Calculated properties

Crystal	Space group	Method	SR exact-exchange weight from optimal tuning [%]	Wannier function spread (tuning orbital) [Å²]
AgCdZnAlTe4	I-4	an optimally tuned hybrid (PBE-based)	35.0	3.49
CdAl2SiN4	Pmn21	an optimally tuned hybrid (PBE-based)	25.2	1.49
YScH2O2	I-42d	an optimally tuned hybrid (PBE-based)	38.9	1.51
MgHfS3	R3c	an optimally tuned hybrid (PBE-based)	30.2	2.25